Simulation summary

When a bilayer of GaSe-type GaInS2 (S-In-Ga-S from the bottom) on HfSe2 sliding from AbC AccA to AbC BaaB stacking (sites lettered from the bottom, anions in capitals, strained to a common lattice) is calculated with r2SCAN+rVV10 (remark: not checked against measurements; the shear stress is rough), the peak interlayer shear stress (out of AbC AccA stacking) is 351 MPa.
We ran r2SCAN+rVV10 on a bilayer of PtSSe (S-Pt-Se from the bottom) on GaS sliding from AbbA BaC to AbbA CbA stacking (sites lettered from the bottom, anions in capitals, strained to a common lattice) (remark: not checked against measurements; the shear stress is rough) and found that its peak interlayer shear stress (out of AbbA CbA stacking) is 425 MPa.
We ran r2SCAN+rVV10 on a bilayer of H-MoSTe (S-Mo-Te from the bottom) sliding from AbA BaB to AbA CbC stacking (sites lettered from the bottom, anions in capitals) (remark: not checked against measurements; rough, as the gap is nearly or fully closed) and found that its peak interlayer shear stress (out of AbA BaB stacking) is 571 MPa.
When a bilayer of GaSe-type Ga2SSe (Se-Ga-Ga-S from the bottom) on GaS sliding from AbbA BaaB to AbbA CbbC stacking (sites lettered from the bottom, anions in capitals, strained to a common lattice) is calculated with r2SCAN+rVV10 (remark: not checked against measurements; the shear stress is rough), the peak interlayer shear stress (out of AbbA BaaB stacking) is 275 MPa.
When parallel-stacked bilayer BN sliding from the Ab Bc to the Ab Ca configuration (at -2% biaxial strain, sites lettered from the bottom, anions in capitals) is calculated with rev-vdW-DF2 (remark: not checked against measurements), the peak interlayer shear stress is 256 MPa.
When a bilayer of GaSe-type Ga2SSe (S-Ga-Ga-Se from the bottom) on ZrS2 sliding from AbC AccA to AbC BaaB stacking (sites lettered from the bottom, anions in capitals, strained to a common lattice) is calculated with r2SCAN+rVV10 (remark: not checked against measurements; the shear stress is rough), the peak interlayer shear stress (out of AbC AccA stacking) is 329 MPa.
When a bilayer of PtSSe (S-Pt-Se from the bottom) on SnS2 sliding from AbC AcB to AbC BaC stacking (sites lettered from the bottom, anions in capitals, strained to a common lattice) is calculated with DFT (LDA) (remark: not checked against measurements), the peak interlayer shear stress (out of AbC BaC stacking) is 653 MPa.